First-principles data

HSEsol gives Li2CuCl3 (I4/mmm) a theoretical energy gap of 2.98 eV.

GAM predicts that AgAl6Sn (P4/mmm) has a theoretical energy gap of 0.00 eV.